Calculated properties

We ran r2SCAN+rVV10 on (Y, Nb) co-doped monoclinic HfO₂ (P21/c) with 6.25% Y and 6.25% Nb on the cation sites (unstressed, disorder represented by a single Hf₂₈Y₂Nb₂O₆₄ quasirandom cell) (remark: not checked against measurements) and found that its Hill bulk modulus, B_H is 181 GPa and its modulus of rigidity (Hill average) is 99 GPa.
When yttrium-doped ZrO₂ in the polar Pca2_1 phase, Y on 6.25% of cation sites with compensating V_O on 1.56% of O sites (unstressed, disorder represented by a single Zr₃₀Y₂O₆₃ quasirandom cell) is calculated with DFT-HSE06 (remark: not checked against measurements), the Hill bulk modulus, B_H is 203 GPa and the modulus of rigidity (Hill average) is 99 GPa.
When scandium-doped ZrO₂ in the polar Pca2_1 phase, Sc on 6.25% of cation sites with compensating V_O on 1.56% of O sites (unstressed, disorder represented by a single Zr₃₀Sc₂O₆₃ quasirandom cell) is calculated with DFT-r2SCAN (remark: not checked against measurements), the Hill bulk modulus, B_H is 203 GPa and the modulus of rigidity (Hill average) is 100 GPa.
When monoclinic P21/c HfO₂ with 6.25% cation-site Yb doping and 1.56% of O sites vacant for charge compensation (unstressed, disorder represented by a single Hf₃₀Yb₂O₆₃ quasirandom cell) is calculated with r2SCAN+rVV10 (remark: not checked against measurements), the Hill bulk modulus, B_H is 191 GPa and the modulus of rigidity (Hill average) is 100 GPa.
We ran r2SCAN+rVV10 on monoclinic (P21/c) ZrO2 with Al on 6.25% of the cation sites and compensating vacancies on 1.56% of the O sites, with the dopants filling adjacent cation planes in turn, normal to the polar phase's b axis (stress-free, Zr30Al2O63 cell) (remark: not checked against measurements) and found that its Hill bulk modulus, B_H is 176 GPa and its modulus of rigidity (Hill average) is 79 GPa.
When polar orthorhombic ZrO₂ whose cation sites are 3.12% La and 3.12% Ga, with 1.56% of the O sites vacant to compensate (unstressed, disorder represented by a single Zr₃₀LaGaO₆₃ quasirandom cell) is calculated with DFT-HSE06 (remark: not checked against measurements), the Hill bulk modulus, B_H is 191 GPa and the modulus of rigidity (Hill average) is 100 GPa.
We ran r2SCAN+rVV10 on Ge-doped m-ZrO₂ (space group P21/c), 6.25 cat.% Ge, with uncompensated O vacancies at 1.56% of O sites (unstressed, disorder represented by a single Zr₃₀Ge₂O₆₃ quasirandom cell) (remark: not checked against measurements) and found that its Hill bulk modulus, B_H is 173 GPa and its modulus of rigidity (Hill average) is 84 GPa.
When Ce-substituted ZrO₂ with the tetragonal P42/nmc structure and an Ce cation fraction of 9.38% (unstressed, disorder represented by a single Zr₂₉Ce₃O₆₄ quasirandom cell) is calculated with r2SCAN+rVV10 (remark: not checked against measurements), the Hill bulk modulus, B_H is 190 GPa and the modulus of rigidity (Hill average) is 75 GPa.
When Ca,W-codoped polar orthorhombic Hf₀.₅Zr₀.₅O₂ (Pca2₁) with 6.25% Ca and 6.25% W on the cation sites (unstressed, disorder represented by a single Hf₁₄Zr₁₄Ca₂W₂O₆₄ quasirandom cell) is calculated with DFT-PBEsol (remark: not checked against measurements), the Hill bulk modulus, B_H is 196 GPa and the modulus of rigidity (Hill average) is 99 GPa.
We ran DFT (LDA) on polar orthorhombic (Pca21) HfO2 with Si on 12.5% of the cation sites, with the dopants filling adjacent cation planes in turn, normal to the polar phase's a axis (stress-free, Hf28Si4O64 cell) (remark: not checked against measurements) and found that its Hill bulk modulus, B_H is 227 GPa and its modulus of rigidity (Hill average) is 107 GPa.
When polar orthorhombic ZrO₂ whose cation sites are 12.5% La and 6.25% Ti, with 3.12% of the O sites vacant to compensate (unstressed, disorder represented by a single Zr₂₆La₄Ti₂O₆₂ quasirandom cell) is calculated with DFT-HSE06 (remark: not checked against measurements; the polar phase is strongly distorted), the Hill bulk modulus, B_H is 170 GPa and the modulus of rigidity (Hill average) is 62 GPa.
We ran r2SCAN+rVV10 on Ge-substituted tetragonal ZrO₂ (P42/nmc) with a dopant cation fraction of 12.5% and dopant clustering on neighboring sites (unstrained Zr₂₈Ge₄O₆₄ supercell) (remark: not checked against measurements) and found that its Hill bulk modulus, B_H is 193 GPa and its modulus of rigidity (Hill average) is 62 GPa.
We ran DFT (LDA) on Gd,Ta-codoped polar orthorhombic Hf₀.₅Zr₀.₅O₂ (Pca2₁) with 3.12% Gd and 3.12% Ta on the cation sites (unstressed, disorder represented by a single Hf₁₅Zr₁₅GdTaO₆₄ quasirandom cell) (remark: not checked against measurements) and found that its Hill bulk modulus, B_H is 228 GPa and its modulus of rigidity (Hill average) is 113 GPa.
We ran r2SCAN+rVV10 on indium-doped Hf₀.₅Zr₀.₅O₂ in the polar Pca2_1 phase, In on 18.8% of cation sites with compensating V_O on 4.69% of O sites (unstressed, disorder represented by a single Hf₁₃Zr₁₃In₆O₆₁ quasirandom cell) (remark: not checked against measurements; the polar phase is strongly distorted; a more distorted form of the stress-free polar phase is lower) and found that its Hill bulk modulus, B_H is 207 GPa and its modulus of rigidity (Hill average) is 87 GPa.
When lutetium-doped ZrO₂ in the polar Pca2_1 phase, Lu on 6.25% of cation sites with compensating V_O on 1.56% of O sites (unstressed, disorder represented by a single Zr₃₀Lu₂O₆₃ quasirandom cell) is calculated with DFT-HSE06 (remark: not checked against measurements), the Hill bulk modulus, B_H is 205 GPa and the modulus of rigidity (Hill average) is 100 GPa.
When polar orthorhombic HfO₂ whose cation sites are 6.25% Gd and 3.12% Ti, with 1.56% of the O sites vacant to compensate (unstressed, disorder represented by a single Hf₂₉Gd₂TiO₆₃ quasirandom cell) is calculated with DFT-r2SCAN (remark: not checked against measurements), the Hill bulk modulus, B_H is 207 GPa and the modulus of rigidity (Hill average) is 104 GPa.
When monoclinic (P21/c) ZrO2 with La on 12.5% of the cation sites and Nb on 12.5% of the cation sites (stress-free, one quasi-random Zr24La4Nb4O64 cell) is calculated with r2SCAN+rVV10 (remark: not checked against measurements), the Hill bulk modulus, B_H is 125 GPa and the modulus of rigidity (Hill average) is 78 GPa.
We ran DFT-PBEsol on Gd- and F-doped o-HfO₂ (Pca2₁), Gd on 6.25% of cation sites and F on 3.12% of anion sites (unstressed, disorder represented by a single Hf₃₀Gd₂O₆₂F₂ quasirandom cell) (remark: not checked against measurements) and found that its Hill bulk modulus, B_H is 213 GPa and its modulus of rigidity (Hill average) is 106 GPa.
When tetragonal (P42/nmc) Hf₀.₅Zr₀.₅O₂ co-doped with 6.25 at.% La and 6.25 at.% Ta (cation basis) (unstressed, disorder represented by a single Hf₁₄Zr₁₄La₂Ta₂O₆₄ quasirandom cell) is calculated with r2SCAN+rVV10 (remark: not checked against measurements), the Hill bulk modulus, B_H is 190 GPa and the modulus of rigidity (Hill average) is 43 GPa.
We ran r2SCAN+rVV10 on polar orthorhombic HfO₂ (space group 29) with a cation-site Ce fraction of 9.38% (unstressed, disorder represented by a single Hf₂₉Ce₃O₆₄ quasirandom cell) (remark: not checked against measurements) and found that its Hill bulk modulus, B_H is 223 GPa and its modulus of rigidity (Hill average) is 112 GPa.
We ran DFT-PBEsol on polar orthorhombic (Pca21) ZrO2 with Si on 6.25% of the cation sites (stress-free, one quasi-random Zr30Si2O64 cell) (remark: not checked against measurements; uncertain, as one strain is very soft) and found that its Hill bulk modulus, B_H is 184 GPa and its modulus of rigidity (Hill average) is 74 GPa.
We ran DFT-PBEsol on polar orthorhombic (Pca21) HfO2 with Tb on 12.5% of the cation sites and compensating vacancies on 3.12% of the O sites (stress-free, one quasi-random Hf28Tb4O62 cell) (remark: not checked against measurements) and found that its Hill bulk modulus, B_H is 201 GPa and its modulus of rigidity (Hill average) is 86 GPa.
We ran r2SCAN+rVV10 on Y-doped monoclinic ZrO₂ (P21/c) with 6.25% of cation sites doped, charge-compensating O vacancies on 1.56% of O sites and uncompensated O vacancies on a further 3.12% (unstressed, disorder represented by a single Zr₃₀Y₂O₆₁ quasirandom cell) (remark: not checked against measurements) and found that its Hill bulk modulus, B_H is 163 GPa and its modulus of rigidity (Hill average) is 80 GPa.
We ran r2SCAN+rVV10 on gadolinium and cerium co-doped monoclinic ZrO₂ (P21/c) on 12.5% and 6.25% of cation sites respectively, with 3.12% of O sites vacant for charge compensation (unstressed, disorder represented by a single Zr₂₆Gd₄Ce₂O₆₂ quasirandom cell) (remark: not checked against measurements) and found that its Hill bulk modulus, B_H is 175 GPa and its modulus of rigidity (Hill average) is 75 GPa.
When polar orthorhombic (Pca21) ZrO2 with Ca on 3.12% of the cation sites and compensating vacancies on 1.56% of the O sites (stress-free, one quasi-random Zr31CaO63 cell) is calculated with r2SCAN+rVV10 (remark: not checked against measurements), the Hill bulk modulus, B_H is 207 GPa and the modulus of rigidity (Hill average) is 102 GPa.
We ran DFT-r2SCAN on cobalt-doped HfO₂ in the polar Pca2_1 phase, Co on 6.25% of cation sites with compensating V_O on 3.12% of O sites (unstressed, disorder represented by a single Hf₃₀Co₂O₆₂ quasirandom cell) (remark: not checked against measurements) and found that its Hill bulk modulus, B_H is 203 GPa and its modulus of rigidity (Hill average) is 102 GPa.
We ran DFT-HSE06 on polar orthorhombic (Pca21) Hf0.5Zr0.5O2 with Ga on 6.25% of the cation sites and Ta on 6.25% of the cation sites (stress-free, one quasi-random Hf14Zr14Ga2Ta2O64 cell) (remark: not checked against measurements) and found that its Hill bulk modulus, B_H is 188 GPa and its modulus of rigidity (Hill average) is 102 GPa.
When orthorhombic Pca2₁ ZrO₂ (at the equilibrium lattice parameters) is calculated with DFT (LDA) (remark: not checked against measurements), the Hill bulk modulus, B_H is 225 GPa and the modulus of rigidity (Hill average) is 110 GPa.
We ran DFT-HSE06 on indium-doped Hf₀.₅Zr₀.₅O₂ in the polar Pca2_1 phase, In on 12.5% of cation sites with compensating V_O on 3.12% of O sites (unstressed, disorder represented by a single Hf₁₄Zr₁₄In₄O₆₂ quasirandom cell) (remark: not checked against measurements) and found that its Hill bulk modulus, B_H is 188 GPa and its modulus of rigidity (Hill average) is 85 GPa.
When polar orthorhombic HfO₂ whose cation sites are 6.25% Gd and 3.12% Si, with 1.56% of the O sites vacant to compensate (unstressed, disorder represented by a single Hf₂₉Gd₂SiO₆₃ quasirandom cell) is calculated with DFT-r2SCAN (remark: not checked against measurements), the Hill bulk modulus, B_H is 202 GPa and the modulus of rigidity (Hill average) is 98 GPa.
We ran DFT-HSE06 on polar orthorhombic ZrO₂ whose cation sites are 6.25% Gd and 3.12% Ge, with 1.56% of the O sites vacant to compensate (unstressed, disorder represented by a single Zr₂₉Gd₂GeO₆₃ quasirandom cell) (remark: not checked against measurements) and found that its Hill bulk modulus, B_H is 194 GPa and its modulus of rigidity (Hill average) is 88 GPa.
We ran DFT (LDA) on polar orthorhombic (Pca21) Hf0.5Zr0.5O2 with La on 3.12% of the cation sites, Y on 3.12% of the cation sites and compensating vacancies on 1.56% of the O sites (stress-free, one quasi-random Hf15Zr15LaYO63 cell) (remark: not checked against measurements) and found that its Hill bulk modulus, B_H is 217 GPa and its modulus of rigidity (Hill average) is 106 GPa.